usovite (Al2MgCaBa2F14) was studied in r²SCAN+rVV10, where its net magnetization equals 0.00 μ_B/atom.

monoclinic LaSrCl5 in C2/c was studied in DFT (r2SCAN), where its volume equals 26.4 Å^3/atom.

Within RPBE, a monoclinic Pt6Si5(20-1) slab in P21/m is found to have a surface energy γ of 1.30 J m⁻².

Within the study of a defect (r²SCAN+rVV10, against HSE06's band edges), interstitial H (H_i) in rhombohedral Bi2GeS4 in R-3m is found to have a ΔH_f of the defect at E_F = E_VBM + E_g/2 in its most favorable growth limit of 0.69 eV.

Within r²SCAN+U, BaYFe2O5 in Pmma is found to have a calculated E_g (direct) of 1.42 eV.

When ThC0.75 (alloy, Fm-3m) is measured, the formation enthalpy is -16.6 kcal/mol, or -0.411 eV/atom (298 K, oxygen bomb calorimetry). rhombohedral Th4C3 in R-3m (spin polarization neglected) was studied in r²SCAN+D4, where its ΔE_f equals -0.39 eV atom⁻¹.

Within DFT (r2SCAN), a neutral Nb vacancy in Nb5Pt3 in P63/mcm (Nb-rich) is found to have a formation energy of 1.68 eV.

Y2TeSe2 in Pnma was studied in the study of doping limits (r²SCAN+rVV10, against HSE06's band edges), where its p-type doping limit above the VBM equals 0.11 eV and its n-type doping limit below the conduction band minimum equals -1.118 eV.

Within the study of a defect in HSE06 (with r²SCAN+rVV10's lattice and size correction), As on the Te site (As_Te) in monoclinic XeTe2O2F10 in P21/c is found to have a HSE06 donor ionization energy of 4.51 eV, a HSE06 defect acceptor level above the VBM of 1.85 eV and a depth of the deepest CTL from the closest band edge (HSE06 hybrid functional) of 1.85 eV.

Interstitial Fe in Y3InO6 in R-3 was studied in the study of a defect (r²SCAN, against HSE06's band edges), where its ΔH_f of the defect at E_F = E_VBM + E_g/2 in its most favorable growth limit equals 2.05 eV and its ΔE_f of the interstitial (E_F at mid-gap, μ of the pure element) equals 2.05 eV.

The (010) surface of wurtzite-stannite Cu2CdGeS4 in Pmn21 was studied in DD-RSH-CAM, as a correction to r²SCAN+rVV10, where its IP (DD-RSH-CAM) equals 6.22 eV and its DD-RSH-CAM electron affinity equals 3.96 eV.

Within DFT (r2SCAN), cubic CdRh2Sc in Fm-3m is found to have a volume of 16.3 Å^3/atom.

a monoclinic Pd7Ni5(20-1) slab in C2/m was studied in DFT (r2SCAN), where its surface energy γ equals 1.67 J m⁻².

Within HSE06, as a correction to r²SCAN, a trigonal Sc2YN3(10-12) slab in P-3m1 is found to have an electron affinity χ calculated with HSE06 of 2.96 eV and a HSE06 E_vac − E_VBM at the most stable surface of 3.86 eV.

Within the spin-polarised Bethe-Salpeter equation (on G0W0's levels from HSE06), FeGa2S4 in P-3m1 is found to have a BSE energy of the first d-d exciton of 0.56 eV.

an orthorhombic Ga2Cu3Pd3(112) slab in Pmmm was studied in DFT (r2SCAN), where its work function φ equals 4.81 eV.

Within LDA against the same mixture relaxed again, LaRuGe in P4/nmm (compare: mixture) is found to have a ΔE_LDA vs. competing-phase mixture of -27 meV per atom.

a cubic gallium nitride(110) slab (slab: large) was studied in learned potential, on a structure that it relaxed and DFT didn't, where its MLIP adsorption energy of O (MLIP-relaxed structure, no DFT relaxation) equals 2.65 eV, its MLIP adsorption energy of S (MLIP-relaxed structure, no DFT relaxation) equals -0.13 eV and its E_ads(O) − E_ads(S) from an MLIP (MLIP-relaxed structure, no DFT relaxation) equals 2.777 eV.

a monoclinic ZnAg2SiSe4(010) slab in Pc was studied in r²SCAN+rVV10, where its surface energy γ equals 0.32 J m⁻².

rhombohedral CaZr(BO3)2 (calcium zirconium borate) in R-3 was studied in r²SCAN+rVV10, where its degree of elongation of the equilibrium particle shape equals 1, its flatness of the equilibrium crystal shape equals 1.03, its fraction of the Wulff shape covered by the predominant {hkl} family equals 63 %, its area-weighted mean surface energy from the Wulff construction equals 0.97 J m⁻², its 5 nm particle formation energy equals -3.118 eV atom⁻¹ and its degree of sphericity of the equilibrium crystal habit equals 0.91.

Within G₀W₀@r²SCAN (with r²SCAN's spin-orbit coupling added), monoclinic BiSb3Se6 in P21/m is found to have a calculated direct bandgap E_g,dir (G0W0 with SOC) of 1.23 eV and a calculated E_g,dir − E_g (G0W0+SOC) of 0.03 eV.

triclinic Zr3Y4O12 in P-1 was studied in r²SCAN+rVV10, where its calculated band gap equals 4.70 eV.

Within r²SCAN+rVV10, the (01-2) surface of Ag4SnSe5 in P-1 is found to have a surface energy γ of 0.30 J m⁻².

orthorhombic Y3CsO5 in Pnma was studied in r²SCAN+rVV10, where its volume equals 17.4 Å^3/atom.

Within HSE06, as a correction to r²SCAN+rVV10, the (010) surface of CuTiF6 in P-1 is found to have an ionization potential from the HSE06 hybrid functional of 10.03 eV and an electron affinity χ calculated with HSE06 of 5.53 eV.

Na2TiTeO6 in R3 was studied in hybrid DFT (HSE06), where its calculated E_g (direct) equals 4.58 eV, its calculated E_g (with SOC) equals 4.49 eV, its mass per unit volume equals 4.24 g/cc and its decomposition energy ΔE_d (compound minus competing phases) equals -35 meV per atom.

a cementite-type Pd3P(201) slab was studied in DFT (r2SCAN), where its surface energy γ equals 1.26 J m⁻².

KLiMgTe2 in I-4m2 was studied in hybrid DFT (HSE06), where its calculated band gap equals 2.99 eV.

triclinic Sn24ZrGe7O40 in P1 was studied in r²SCANh, where its calculated band gap equals 2.34 eV.

The (10-10) surface of eta-MgZn2 in P63/mmc was studied in DFT (r2SCAN) (remark: on (10−10), C next to Zn, H to Mg and Zn), where its CH4 dissociated-state energy with the fragments next to each other (r2SCAN meta-GGA) equals 0.39 eV.

Within DFT (r2SCAN), rhombohedral perovskite lanthanum gallate is found to have a net magnetization of 0.00 μ_B/atom.

Within r²SCAN+rVV10, tetragonal AlZn2CuSe4 in I-42m is found to have a volume of 21.9 Å^3/atom.